Computed values

Crystal, Symmetry, Case, Theory, Remark, Result
PdZn2, Fm-3m, on the lattice of PdAl2, LDA, -, mean density of states in a window of roughly ±0.2 eV centred on EF 0.309 states/eV per atom; ⟨vF⟩ 10.88 10⁵ m/s
Ca2ScWS3O3, P1, -, vdW-DF-cx, "doubtful: a missing or small moment may come from starting with too little spin, or none", mean density of states in a window of roughly ±0.2 eV centred on EF 0.314 states/eV per atom
SrPt2Zn3, P6/mmm, +1.12% shear strain between [11-20] and [1-100], LDA, -, mean density of states in a window of roughly ±0.2 eV centred on EF 0.351 states/eV per atom
CoMn₂Ge, "F4̄3m, no. 216", "-3% biaxial strain in the (001) plane, other dimensions held", PBEsol, -, mean density of states in a window of roughly ±0.2 eV centred on EF 0.777 states/eV per atom; ⟨vF⟩ 1.309 10⁵ m/s; spin polarisation in the vicinity of the Fermi level 96.32 %; maximum site-projected spin moment 2.462 μB; E(ε) − E(0) 31.99 meV atom⁻¹; average in-plane stress (tensile positive) -16.45 GPa
GaMnV, "I4mm, no. 107", -0.75% uniaxial strain along [001], PBEsol, -, "mean density of states in a window of roughly ±0.2 eV centred on EF 1.049 states/eV per atom; ⟨vF⟩ 2.092 10⁵ m/s; E(ε) − E(0) 0.447 meV atom⁻¹; σ (uniaxial, tension positive) -1.508 GPa"
AlWO₄, "Cmmm, no. 65", "+3.6% biaxial strain in the (010) plane, other dimensions held", HSE06, -, mean density of states in a window of roughly ±0.2 eV centred on EF 0.066 states/eV per atom; E(ε) − E(0) 51.16 meV atom⁻¹; average in-plane stress (tensile positive) 21.06 GPa
VS₂, "P6₃mc, no. 186", -, r²SCAN+D3(BJ), -, mean density of states in a window of roughly ±0.2 eV centred on EF 0.359 states/eV per atom; spin polarisation in the vicinity of the Fermi level 63.82 %; maximum site-projected spin moment 1.100 μB
Cu₃Ni₂Zn, "P6/mmm, no. 191", on the lattice of MgNi2Cu3, PBEsol, -, mean density of states in a window of roughly ±0.2 eV centred on EF 0.521 states/eV per atom; maximum site-projected spin moment 0.000 μB
Mo₃V, "Fm3̄m, no. 225", -, r2SCAN, -, mean density of states in a window of roughly ±0.2 eV centred on EF 0.512 states/eV per atom; ⟨vF⟩ 6.643 10⁵ m/s; free-carrier plasma energy averaged over all directions 7.526 eV; orientation-averaged ρλ product 7.331 10⁻¹⁶ Ω m²
C54 TiSi2, Fddd, -2.4% biaxial strain in the (001) plane, MS-PBEl, -, mean density of states in a window of roughly ±0.2 eV centred on EF 0.349 states/eV per atom; E(ε) − E(0) 17.87 meV atom⁻¹; average in-plane stress (tensile positive) -9.084 GPa
Cu₂ScMg, "Fm3̄m, no. 225", +2% biaxial strain in the (111) plane, OFR2, -, mean density of states in a window of roughly ±0.2 eV centred on EF 0.668 states/eV per atom; ⟨vF⟩ 5.051 10⁵ m/s; E(ε) − E(0) 6.242 meV atom⁻¹; average in-plane stress (tensile positive) 3.562 GPa
Ir₃PtSc₄, "I4/mmm, no. 139", -, HLE17, -, mean density of states in a window of roughly ±0.2 eV centred on EF 0.429 states/eV per atom
Pd₃WTi₄, "P4/mmm, no. 123", -, LDA (VWN), -, mean density of states in a window of roughly ±0.2 eV centred on EF 1.235 states/eV per atom
Ga₄Pt₂ZrHf, "Amm2, no. 38", at 16 GPa, PBEsol, -, mean density of states in a window of roughly ±0.2 eV centred on EF 0.338 states/eV per atom
Ru2CO, I41/amd, -, SG4, -, mean density of states in a window of roughly ±0.2 eV centred on EF 0.937 states/eV per atom
SrCaAu2Ga2, P-3m1, -1.5% uniaxial strain along [1-100], r2SCAN, -, "mean density of states in a window of roughly ±0.2 eV centred on EF 0.514 states/eV per atom; E(ε) − E(0) 1.938 meV atom⁻¹; σ (uniaxial, tension positive) -1.543 GPa"